First-principles data

L12 Fe3Ge, (311) face, 6.5-Å-thick slab
functional: r2SCAN
DOS within ~0.2 eV of EF: 0.579 states/eV per atom
spin polarization ratio near the Fermi energy: -23.32 %
largest atomic spin magnetic moment: 2.979 μB